First-principles data

crystal	symmetry	system	theory	result
monoclinic HfO2	P21/c	barium–nitrogen defect pair (BaHf–NO)	r2SCAN meta-GGA	lowest energy found relative to the nearest pair (charge -3, 3.84 Å apart) -0.52 eV; lowest energy found relative to the nearest pair (charge -3, 4.02 Å apart) -0.42 eV; lowest energy found relative to the nearest pair (charge -3, 4.24 Å apart) -0.44 eV; lowest energy found relative to the nearest pair (charge -3, 4.36 Å apart) -0.47 eV; lowest energy found relative to the nearest pair (charge -3, 4.45 Å apart) -0.38 eV; lowest energy found relative to the nearest pair (charge -3, 4.49 Å apart) -0.16 eV
GaN	-	magnesium–sulfur defect pair (MgGa–SN)	r2SCAN meta-GGA	lowest energy found relative to the nearest pair (charge 0, 3.23 Å apart) 0.06 eV; lowest energy found relative to the nearest pair (charge 0, 3.73 Å apart) 0.20 eV; lowest energy found relative to the nearest pair (charge 0, 3.74 Å apart) 0.23 eV; lowest energy found relative to the nearest pair (charge 0, 4.54 Å apart) 0.29 eV